{"compound": "V2GaC", "space_group": "P63/mmc", "system": "selenium at the carbon position, 1/8 substitution", "method": "r²SCAN-L", "average DOS within approximately ±0.4 eV of the Fermi level [states/eV per atom]": 0.682}
{"compound": "Fe4NiInGa", "space_group": "Cm", "method": "r2SCAN", "net magnetic moment μ [μB/atom]": 1.49}
{"compound": "rock-salt PbSe", "space_group": "Fm-3m", "system": "Zr substituting for Pb, 1 in 16", "method": "r2SCAN", "remark": "doubtful: the moment doesn't fit the electron count, so bands are partly filled on this k-mesh", "calculated largest gap near E_F [eV]": 0.985, "calculated energy separation between the highest filled and lowest empty states [eV]": 0.000, "observed": "undoped PbSe (cubic, Fm-3m): band gap 0.27 eV (300 K)"}
{"compound": "EuPd3", "system": "(111) slab, approximately 7 Å thick", "method": "HSE06", "average DOS within approximately ±0.2 eV of the Fermi level [states/eV per atom]": 0.365, "spin polarisation of the electronic states near the Fermi level [%]": -8.03, "largest atomic spin magnetic moment [μ_B]": 6.942}
{"compound": "Y2InN", "space_group": "R-3m", "method": "HSEsol", "average DOS within approximately ±0.4 eV of the Fermi level [states/eV per atom]": 0.411}
{"compound": "chalcopyrite CuGaSe2", "system": "tantalum at the copper position, 1/8 substitution", "method": "r2SCAN", "total magnetization of the cell [μ_B]": 0.074, "largest atomic spin magnetic moment [μ_B]": 0.067}
{"compound": "Cr2InTe4", "space_group": "I41/amd", "system": "nickel at the chromium position, 1/8 substitution", "method": "PBEsol", "remark": "doubtful", "average DOS within approximately ±0.4 eV of the Fermi level [states/eV per atom]": 0.353, "spin polarisation of the electronic states near the Fermi level [%]": 21.48, "total magnetization of the cell [μ_B]": 20.77, "largest atomic spin magnetic moment [μ_B]": 3.178}
{"compound": "AlGeO3", "space_group": "P-31m", "system": "(10-10) face, 16.8 Å thick film", "method": "HSE06", "calculated VBM–CBM gap [eV]": 4.70}
{"compound": "Au3Ag7", "space_group": "P-1", "method": "HSE06", "average DOS within approximately ±0.4 eV of the Fermi level [states/eV per atom]": 0.209}
{"compound": "Li2BaSiTe4", "space_group": "I-42m", "system": "(100) face, 15.0 Å thick film", "method": "HSE06", "calculated minimum direct band gap [eV]": 1.795}
{"compound": "Fe3Al", "space_group": "Fm-3m", "system": "Co substituting for Fe (next to 8 Fe), 1 in 24", "method": "PET-OMat-S (machine-learned potential)", "substitution energy E_sub [eV]": 0.15}
{"compound": "Mg5Rh6Si", "space_group": "Cmmm", "system": "(010) face, 19.3 Å thick film", "method": "SOGGA", "remark": "doubtful", "average DOS within approximately ±0.2 eV of the Fermi level [states/eV per atom]": 0.520}
{"compound": "ceria (CeO2)", "space_group": "Fm-3m", "system": "(111) surface, 9.3 Å film", "method": "HSE06", "γ_surf [J/m^2]": 0.79, "observed": "CeO2 (Fm-3m): mean surface energy 0.86 J/m² (surface enthalpy, hydrated surface, averaged over facets, calorimetry on nanoparticles)"}
{"compound": "cuprite Cu2O", "method": "HSE06", "calculated largest gap near E_F [eV]": 2.042, "calculated energy separation between the highest filled and lowest empty states [eV]": 2.042, "observed": "band gap 2.1 eV (298 K)"}
{"compound": "Y3PtGa3Sn2", "space_group": "P-62m", "system": "(10-10) face, 12.5 Å thick film", "method": "PBEsol", "γ_surf [J/m^2]": 0.84}
{"compound": "β-MoGe2", "system": "lanthanum at the molybdenum position, 1/9 substitution", "method": "BEEF-vdW", "substitution energy E_sub [eV]": 1.92}
{"compound": "CuZn2Al", "space_group": "I4/mmm", "method": "r2SCAN", "average volume per atom [Å³ per atom]": 13.7}
{"compound": "In2GaP2Sb", "space_group": "Cm", "system": "(010) face, 8.4 Å thick film", "method": "HSE06", "ionization energy [eV]": 5.34}
{"compound": "Be2GeSiP4", "space_group": "I-4", "system": "tin at the phosphorus position, 1/16 substitution", "method": "r2SCAN", "a [angstrom]": 5.171, "cell parameter along the c axis [angstrom]": 10.45, "average nearest-neighbor distance at the 4-coordinate dopant site [angstrom]": 2.472, "lattice volume change on a per-atom basis [%]": 2.339}
{"compound": "V2Ir3Pt3", "space_group": "P-6m2", "system": "neutral Ir-on-V antisite (site 2 of 2), 24-atom cell", "method": "PBEsol", "average DOS within approximately ±0.4 eV of the Fermi level [states/eV per atom]": 0.985}
{"compound": "V5MoMn4", "space_group": "P4/mmm", "method": "r2SCAN", "calculated VBM–CBM gap [eV]": 0.00}
{"compound": "α-MnMoO4", "space_group": "C2/m", "method": "PBEsol+U", "remark": "not the ground state", "largest atomic spin magnetic moment [μ_B]": 4.624}
{"compound": "Ba3Pd3GaSi2Ge6", "space_group": "Fmm2", "method": "BEEF-vdW", "average DOS within approximately ±0.4 eV of the Fermi level [states/eV per atom]": 0.378}
{"compound": "LaCN2Cl", "space_group": "P21/m", "method": "PBEsol", "compression modulus [GPa]": 84}